DFT results

[MS-PBEl] ZnCu2Sr2O2S2(1 0 0) in No. 139, 6.0 Å slab: ionization potential (IP) = 3.6 eV
[optB88-vdW] 3R-AgScO2(11-20), 9.6 Å slab: ionization potential (IP) = 5.1 eV
[HSE06] AlRbSbH(11-20) in No. 160, 4.4 Å slab: ionization potential (IP) = 4.0 eV
[EV93] Li3SbO4(1 1 0) in No. 13, 7.6 Å slab: ionization potential (IP) = 4.1 eV
[HSE12s] Ba4AsSe2 in Cmcm, (110) surface, 8.7 Å film: ionization potential (IP) = 2.0 eV
[rSCAN] alpha-MgCl2, 2D sheet, layer count 1: ionization potential (IP) = 8.7 eV
[HISS] SnZnO2 in P-1, (001) surface, 4.4 Å film: ionization potential (IP) = 6.1 eV
[revTPSS] chromium aluminum selenide CrAlSe3 in No. 11, 2D sheet, N = 2 layers: ionization potential (IP) = 5.7 eV
[r2SCAN+D3(BJ)+SOC] magnesium zinc selenide MgZnSe2 in No. 26, (0 1 0) facet, 14.2 Å slab: ionization potential (IP) = 6.0 eV
[HSE06] PbAt2 in No. 166, 2D sheet, N = 3 layers: ionization potential (IP) = 6.1 eV
[PBEsol] Cs2N3Br(1 0 0) in No. 127, 6.3 Å slab: ionization potential (IP) = 5.2 eV
[HSE06] cotunnite HfO2 in Pnma, (010) surface, 8.2 Å film: ionization potential (IP) = 8.2 eV